Crystal  Symmetry  Theory  Remark  Calculated Eg [eV]  expt.
baddeleyite-type TiO₂  P2₁/c  r2SCANh  -  3.6  TiO2 (anatase, I41/amd): band gap 3.28 eV (commercial powder, 9 m2/g)
Hg₃CdGa₂S₂Cl₆  P-1  HSEsol  -  3.0  -
RhGeTe  Pbca  HSE06  -  0.7  -
lithium aluminum telluride LiAlTe₂  I-42d  G0W0 with spin-orbit coupling  -  3.5  -
scandium tantalum oxide ScTaO₄  P2₁/c  DD-RSH-CAM with spin-orbit coupling  -  5.2  -
Pr₂HfAs₂F₄  P-3m1  HSE06  4f levels left out  0.6  -
beryllium aluminum thorium oxide Be₃Al₂Th₃O₁₂  Ia-3d  r2SCAN  -  3.6  -
Hg₄Sn₂₃ intermetallic  I-43m  HSE06  -  1.1  -